Calculated properties

Within r2SCAN, an O atom (bonded to 1 In, 1 Ga and 1 Zn; 3.65 Å from the defect) at an O vacancy with one H 3.3 Å away (charge -1; as H on metal; the missing O was bonded to 2 Ga and 1 Zn; the metals nearest to the vacant site are In at 1.5 Å, Ga at 1.8 Å, Zn at 2.1 Å, In at 3.2 Å and Ga at 3.3 Å) in amorphous InGaZnO_x (In/Ga/Zn molar ratio 1/2/1) (remark: such values missed their lab check; a learned potential made the glass; metals trap two of the electrons, and in HSE06 such forms are almost never as stable as charge +1) is found to have a NQCC C_Q for ¹⁷O of 5.51 MHz and an EFG asymmetry parameter η of 0.06.

Within DD-PBE0 on HSE06 geometries, nitrogen substituting for oxygen neighboring a missing aluminum atom in θ-aluminum oxide (charge +1, spin 1/2, on the Al site with 4 O at a mean 1.77 Å and the O site with 3 Al at a mean 1.83 Å, about C1 symmetry, nucleus: Al with 6 O at 1.83 to 2.00 Å, 2.7 Å from the atom with the most spin) (remark: the isotropic part lacks core polarization) is found to have a ²⁷Al Fermi contact coupling A_iso of 33.4 MHz and a ²⁷Al anisotropic hyperfine constant b (A∥ = a + 2b) of 3.71 MHz.

a substrate-free Hf0.5Zr0.5O2 film 6 cation layers thick, cut parallel to the (010) plane of the antipolar Pbca crystal (alternating Hf/Zr planes, 2 F substituting for each of 2 O per 51 Å² per side, indexed to a 10.0 × 5.2 × 5.1 Å cell) was studied in one-shot HSE06 on r2SCAN+rVV10 orbitals and geometries (remark: not checked against measurements; the k-mesh can miss a band edge), where its electron affinity Eea of the termination with the higher vacuum energy, using the bulk conduction band edge equals 3.46 eV and its depth of the bulk conduction band minimum below vacuum on the lower-vacuum-level side equals 3.29 eV.

Within DD-r2SCAN, osmium substituting for gallium in β-gallium(III) oxide (C2/m) (Ga site, CN = 6 (O), d_avg = 2.00 Å, M = 2 μB (q = +1), 1 μB (q = 0)) (remark: such values missed their lab check) is found to have a Franck–Condon shift dFC in charge state +1, from the geometry of charge state 0 of 0.87 eV, an electron–phonon coupling strength (Huang–Rhys factor) in charge state +1, from the geometry of charge state 0 of 14, an effective phonon energy at charge +1, +1/0 configuration coordinate of 55 meV, a Franck–Condon shift dFC in charge state 0, from the geometry of charge state +1 of 0.86 eV, an electron–phonon coupling strength (Huang–Rhys factor) in charge state 0, from the geometry of charge state +1 of 14 and an effective phonon energy at charge 0, +1/0 configuration coordinate of 54 meV.

Within HSE06 + one-dimensional multiphonon theory, osmium substituting for zinc in wurtzite zinc oxide (P6_3mc) (μ_tot(q = +3) = 1 μB, μ_tot(q = +2) = 0 μB) (remark: other routes probably dominate; depends on where the coupling is taken; such values missed their lab check badly, and real capture can be far faster) is found to have a direct nonradiative multiphonon electron capture cross section at T = 300 K, initial charge state +3 of 1.2e-16 cm², a direct nonradiative multiphonon electron capture cross section at T = 150 K, initial charge state +3 of 8.5e-17 cm², a direct nonradiative multiphonon electron capture cross section at T = 450 K, initial charge state +3 of 1.8e-16 cm², a direct multiphonon electron capture coefficient at 300 K for the defect in charge state +3 of 2.8e-09 cm³/s and a local Arrhenius activation energy of the electron-capture cross-section σn at about 300 K, trap charge +3 before capture of 0.02 eV.

Within r2SCAN+rVV10, the reaction Ti-O + H2 → Ti-H + H-O of one molecule with one Ti-O bond in SrTiO3 in non-crystalline form (one typical scissile bond of 1.99 Å, first coordination shell of the attacked Ti: 5 O, of the leaving O: 2 Ti, 2 Sr at 86°, 97° and 101° from the bond) (remark: a learned potential made the glass; other bonds change too; reducing the cations instead may be far more favourable) is found to have a ΔE_ZPE for the reaction (starting from the free gas and the empty glass) of 0.22 eV.

hydrolytic Si-O bond scission of Si(OH)3-OPO(OH)2 (PSG cluster) in water, assisted by H3PO4 (microsolvated by 3 extra waters, 1 mol/L etchant, associative route) was studied in ωB97M-V/SMD//B3LYP-D4 (remark: this method missed its lab check), where its electronic energy of the post-reaction complex with respect to the separated reactants equals -76.7 kJ mol⁻¹.

Within PBEsol (partly with r2SCAN force constants) + T-matrix, interstitial Mg in zinc-blende AlAs (F-43m) (charge +2) (remark: not checked against measurements; the defect's scattering is probably a little low; a charged defect's resonance can depend on the cell's size) is found to have a lowest resonance frequency in phonon scattering from the phase shifts, including broad resonances of 4.0 THz.

A freestanding 1.3-nm-thick (110)-oriented thin film of scandium trialuminide (Pm-3m) (9 atomic layers, Al-terminated on both sides, ordered H adlayer of 4.2 atoms/nm² on the top surface, T = 300 K, transport along [001]) was studied in PBEsol on rescaled r2SCAN geometries (remark: not checked against measurements), where its ballistic conductance normalised to width equals 9.74 G₀/nm, its ballistic conductance per unit area equals 0.582 ×10¹⁵ S/m², its ballistic conductance per unit area relative to bulk equals 0.996, its σ/σ_bulk (same constant τ) equals 0.681 and its ballistic conductance ratio G/G_clean (same crystallographic direction) equals 0.932.

Within PBEsol ΔSCF on r2SCAN+rVV10 geometries, a surface In atom (bonded to 5 O, and to O of the adsorbate; 0.9 Å below the adsorbate-free surface's top heavy atom) beside intact adsorbed MeOH on bare bixbyite In2O3(111) (coverage 0.56 per nm²) is found to have a ΔEB(In 3d5/2) relative to the substrate line of -0.07 eV.

An N atom (in C12H35HfN4; bonded to 2 C and Hf) of reacted Hf(NEtMe)4 (turned into C12H35HfN4 (with H3 from the slab, on O)) on TiN(111), with a full layer of O in the places of the next N, and H on one O in three (coverage 0.62 per nm²) was studied in r2SCAN on r2SCAN+rVV10 geometries (remark: an idealized termination; other products may be lower), where its N Bader charge (ground state) equals -1.26 e.

A Zn atom (bonded to 4 O; 3.31 Å from the defect) at interstitial H (charge -1; as H on metal; nearest metals Zn at 1.6 Å, Zn at 1.8 Å, Ga at 2.5 Å, Zn at 3.1 Å and Zn at 3.3 Å) in amorphous InGaZnO_x (In/Ga/Zn molar ratio 1/3/6) was studied in LAK on r2SCAN geometries (remark: such values missed their lab check; a learned potential made the glass; usually not the lowest form at this charge), where its electric quadrupole interaction constant C_Q(⁶⁷Zn) equals 18.8 MHz.

Within r2SCAN+rVV10//rev-vdW-DF2, Zn(C2H5)(acac)(ads) → Zn(C2H5)(ads) + acac(ads) on Co(0001) (acac: acetylacetonate) (remark: the same calculation in rev-vdW-DF2 missed its lab check; the path may not begin at the reactant's pose; no saddle, as the path falls straight to the products; the top lies below the separated reactants or products) is found to have an Ea,app along the proposed path (gas-phase reactant as reference) of -1.92 eV.

The band of the skeletal bend at C bonded to three C and Ru (the 3rd highest in wavenumber of 3 such; 2 modes per cell) at the reacting site after the step Ru(dmbd)(CO)3 → Ru(dmbd)(CO)2* + CO* (dmbd = 2,3-dimethylbutadiene) on W(110) (clean) (A_cell = 1.1 nm²) was studied in PBEsol (remark: such values missed their lab check in r2SCAN+rVV10; the product may have lower forms), where its intensity-weighted mean harmonic frequency equals 429 1/cm.

Within r2SCAN, an O atom (bonded to 2 In, 1 Ga and 1 Zn; 3.01 Å from the defect) at an O vacancy (charge +2; the missing O was bonded to 2 In and 2 Zn; nearest metals Zn at 2.1 Å, In at 2.3 Å, In at 2.3 Å, Zn at 2.4 Å and Zn at 3.5 Å) in amorphous InGaZnO_x (In/Ga/Zn molar ratio 2/1/3) (remark: not checked against measurements; a learned potential made the glass; without the cell's charged background, about 0.2 eV higher per unit of positive charge; with the core hole its sign may differ) is found to have an initial-state contribution to the O 1s binding energy shift from the average over O atoms in the defect-free film of 0.27 eV and an initial-state O 1s core-level binding energy shift relative to the same atom in the defect-free structure of 0.57 eV.

The reaction Si-N + H2S → Si-SH + H-N of one molecule with one Si-N bond in Si2N2O in non-crystalline form (one site selected as typical, initial bond length 1.73 Å, attacked Si linked to 1 O and 3 N, leaving-group N to 3 Si at 108° and 111° to the bond being broken) was studied in r2SCAN on r2SCAN+rVV10 geometries (remark: the same calculation in r2SCAN+rVV10 missed its lab check on reaction energies; a learned potential made the glass; the attacked bond doesn't fully break), where its E(product) − E(empty glass) − E(free molecule) equals 3.90 eV.

Within r2SCAN+rVV10, the reaction Nb-O + NH3 → Nb-NH2 + H-O of one molecule with one Nb-O bond in Nb2O5 in non-crystalline form (reactant complex, one 1.86 Å Nb–O bond chosen for a low-energy product, attacked Nb bonded to 5 O, leaving O bonded to 2 Nb at 110° to the reacting bond) (remark: a learned potential made the glass; other bonds change too) is found to have a q_Bader(attacked Nb) of 2.81 e, a net atomic charge of the leaving O from Bader analysis of -1.07 e, a Bader charge of the molecule-derived N of -1.31 e and an atoms-in-molecules (AIM) net charge of the transferred hydrogen of 0.48 e.

Within LAK ΔSCF on r2SCAN geometries, a metal with a share of the trapped electrons at interstitial H (charge -1; with two electrons trapped on metals) in amorphous Ga-Zn oxide (Ga:Zn = 1:2) (remark: not checked against measurements; a learned potential made the glass; some sites may ionize in a larger cell; most sites include a lasting rearrangement of the glass; most sites are probably less stable than at charge +1) is found to have a Zn 2p XPS BE shift variability between sites where the probed atom is Zn (1 SD, n = 38) of 0.31 eV.

the reaction Si2H6* → SiH3SiH2* + H* on Si-terminated TaSi2(10-12) precovered with 7.9 CH3 per nm² (1.53 nm² cell) was studied in RPBE//rev-vdW-DF2 (remark: the layer has a lower arrangement that the search missed; the layer rearranges into a higher form than its reference, and a lower one may exist; the barrier may be too low, as DFT didn't follow the whole path; it binds differently on the clean surface; the clean surface's value is doubtful), where its transition-state destabilization relative to the clean surface, both energies referenced to the gas (positive = less stable) equals 1.60 eV.

A Si atom (bonded to 3 Cl and Si, and to N of the surface) of intact adsorbed Si2Cl6 on (2×1)-reconstructed Si(100) surface with one Si–NH2 and one Si–H per dimer, all Si–NH2 on the same side of the row (areal coverage of 0.85 per square nanometer) was studied in HSE06 ΔSCF on r2SCAN+rVV10 geometries (remark: not checked against measurements), where its ΔEB(Si 2p3/2) relative to Si coordinated by 3 Cl and one Si in Si2Cl6 gas equals -2.42 eV.

Within r2SCAN on HSE06 geometries, scandium substituting for hafnium in ferroelectric orthorhombic hafnia (charge +1, spin 1, about C1 symmetry, nucleus: Hf with 7 O at 2.09 to 2.22 Å, 2.14 Å from the atom with the most spin) (remark: a lower, rearranged state exists; the electron may be partly the host's own; the isotropic part lacks core polarization) is found to have a ¹⁷⁷Hf Fermi contact hyperfine interaction of -10.1 MHz and an axial part (A∥ − A_iso)/2 of the ¹⁷⁷Hf hyperfine tensor of -0.39 MHz.

Within r2SCAN+rVV10, layered hexagonal (held flat) AlN with Mg on 16.7% of the cation sites and Hf on 16.7% of the cation sites (clamped to the wurtzite phase's (0001) plane at +1% biaxial strain, one quasi-random Al32Mg8Hf8N48 cell) (remark: not checked against measurements) is found to have a total energy relative to the wurtzite-structure film of 191.1 meV per formula unit.

2D SiTe (monolayer, SnS prototype) (PE phase, fully optimized cell) was studied in r2SCAN (remark: not checked against measurements; the gap closes away from the polar form, so it's sensitive to the k-mesh; the gap closes, so it's sensitive to the k-mesh), where its total-energy difference E − E(polar) equals 114.84 meV per 4-atom cell.

Within binary-encounter-Bethe (BEB) theory on Hartree-Fock orbitals with an ωB97M-V threshold, gaseous WCl5(NMe3) (name: pentachloro(trimethylamine)tungsten) (remark: not checked against measurements; its ionization threshold is unsure) is found to have a Maxwellian electron-impact ionization rate coefficient at Te = 2 eV of 4.7e-16 m³/s, a Maxwellian electron-impact ionization rate coefficient at Te = 3 eV of 4.4e-15 m³/s, a Maxwellian electron-impact ionization rate coefficient at Te = 5 eV of 3.3e-14 m³/s and a Maxwellian electron-impact ionization rate coefficient at Te = 10 eV of 1.9e-13 m³/s.

A Ga atom (bonded to 4 O at 1.83 to 1.91 Å) in amorphous In-Ga-O with In:Ga = 1:1 (defect-free quenched configuration #5) was studied in r2SCAN (remark: such values missed their lab check; a learned potential made the glass), where its ⁷¹Ga quadrupolar coupling constant C_Q equals 15.1 MHz and its EFG asymmetry parameter η equals 0.08.

Within r2SCAN, an O atom (bonded to 3 In; 3.55 Å from the defect) at an O vacancy holding one H (charge -1; as H on metal; the missing O was bonded to 3 In; nearest metals In at 1.7 Å, In at 1.9 Å, In at 2.2 Å, In at 3.3 Å and In at 3.7 Å) in amorphous In-Zn-O with In:Zn = 2:1 (remark: such values missed their lab check; a learned potential made the glass; it may ionize in a larger cell; metals trap two of the electrons, and in HSE06 such forms are almost never as stable as charge +1) is found to have a NQCC C_Q for ¹⁷O of 5.18 MHz and an EFG asymmetry parameter η of 0.77.

A C atom (in C2H5Al; bonded to 3 H and C) of the adsorbed product of the step O-H* + O-AlEt2* → (O)2AlEt* + C2H6 (earlier: AlEt3 monomer binds at O-H and loses Et as C2H6) on amorphous InGaZnO4 with 6.9 OH per nm² (coverage 0.86 per nm²) was studied in r2SCAN+rVV10 (remark: one small patch, and a learned potential made the glass; the surface is metastable, as it has a lower form; the product may have lower forms), where its bond distance R(C–H) equals 1.10 Å, its internuclear distance of the carbon-carbon bond equals 1.54 Å and its perpendicular height above the outermost heavy atom of the adsorbate-free substrate equals 0.9 Å.

Within r2SCAN, gold substituting for germanium in rutile germania (P4_2/mnm) (charge +1, atom: O with 2 Ge at 1.88 to 1.93 Å and 1 Au at 1.97 Å, 2.0 Å from the defect) is found to have a net Bader charge on O in the ground state of -1.06 e and an O Bader charge variation ΔQ with respect to the perfect lattice of 0.23 e.

A Cl atom (in Cl3OW; bonded to W) of reacted WOCl4 (split into Cl3OW (on Mo) and Cl (on Mo)) on Mo(110) (clean surface) (areal coverage of 0.89 per square nanometer) was studied in PBEsol ΔSCF on r2SCAN+rVV10 geometries (remark: its lab check passed, but had no case like this; other products may be lower), where its Cl 2p3/2 core-level binding energy relative to EF (calibrated against one experimental peak) equals 198.59 eV.

An O atom (bonded to 2 Ga and 1 Zn; 2.53 Å from the defect) at an O vacancy holding two H (charge 0; as two H on metals; the missing O was bonded to 3 Ga; nearest metals Ga at 1.8 Å, Ga at 2.1 Å, Ga at 2.2 Å, Ga at 3.1 Å and Zn at 3.4 Å) in amorphous Ga-Zn-O with Ga:Zn = 5:1 was studied in r2SCAN (remark: not checked against measurements; a learned potential made the glass; with the core hole its sign may differ), where its initial-state contribution to the O 1s binding energy shift from the average over O atoms in the defect-free film equals 0.03 eV and its initial-state O 1s core-level binding energy shift relative to the same atom in the defect-free structure equals -0.22 eV.

Within PBEsol, polar Pca2₁ HfO2 with cation-site fractions of 3.12% Ba and 3.12% Mo (fully relaxed, single Hf30BaMoO64 SQS) (remark: not checked against measurements) is found to have a ⟨ε∞⟩ of 5.30.

Within rev-vdW-DF2, the band of the Si-O stretch of OH bonded to Si (mixed with the motion of the slab's own bonds; one mode per cell) at the reacting site before the step O-H* + SiMe3(NMe2) → O-SiMe3* + HNMe2 on (101) face of α-cristobalite SiO2 bearing 2.4 –OSi(CH3)3 and 2.4 –OH groups per square nanometer (A_cell = 1.6 nm²) (remark: one of several forms of this termination) is found to have an average bond length for the stretching mode of 1.636 Å.